Computed values

formula & symmetry & case & method & remark & result \\
\hline
Ta$_2$NbP(010) surface & #63 & 4.8 Å slab & r2SCAN+SOC & - & N(E) within ~0.2 eV of E$_F$ 1.025 states/eV per atom \\
Mg$_9$LaGa$_3$ & #2 & Pb dopant on a Mg site (12-fold site), substitution level 1/18 & HSE & - & N(E) within ~0.4 eV of E$_F$ 0.351 states/eV per atom \\
Ir$_2$Rh$_3$(010) surface & #11 & 7.6 Å slab & r2SCAN+SOC & - & N(E) within ~0.2 eV of E$_F$ 1.582 states/eV per atom \\
Nb3WRh4Ni8 & I4/mmm & - & WC & doubtful: it includes the strain energy of another functional's geometry & ΔE$_f$ -0.29 eV per atom \\
MnAu$_2$Al & #123 & Re dopant on a Mn site, substitution level 1/8 & r²SCAN & not the ground state; doubtful & N(E) within ~0.4 eV of E$_F$ 0.396 states/eV per atom; spin polarization around the Fermi energy -26.23 %; total spin magnetic moment of the cell 28.44 Bohr magnetons; maximum spin magnetic moment on a single atom 4.290 Bohr magnetons \\
lithium niobate-type ZnGeO$_3$ & - & - & DFT-LDA & - & electron band mass 0.24 mₑ \\
Cr$_2$Pd$_2$C & - & (10$\bar{1}$1) slab, ~7 Å thick, indexed on the ordered crystal's axes, outermost Cr replaced by Fe & r²SCAN & - & N(E) within ~0.2 eV of E$_F$ 0.693 states/eV per atom; spin polarization around the Fermi energy 21.51 %; maximum spin magnetic moment on a single atom 2.723 Bohr magnetons \\
Ba2Ag3ZnAl4 & P-4m2 & neutral Ag-on-Al antisite (site 1 of 3), 40-atom cell & HSE & - & N(E) within ~0.4 eV of E$_F$ 0.510 states/eV per atom \\
Ga$_3$Al$_3$P$_5$As & #3 & Ge dopant on an Al site (next to 1 As and 3 P), substitution level 1/6 & r²SCAN & - & ΔE$_{sub}$ 2.25 eV \\
La2Ir2Ni & Immm & - & BLYP & - & N(E) within ~0.2 eV of E$_F$ 0.563 states/eV per atom \\
HfTaNbC$_3$ & #156 & B dopant on a C site (site 5 of 6), substitution level 1/24 & GGA-PBEsol & - & ΔE$_{sub}$ 0.36 eV \\
LiLuTe2 & R-3m & (11-20) surface, 10.5 Å film & r2SCAN+SOC & - & calculated smallest direct gap 1.227 eV \\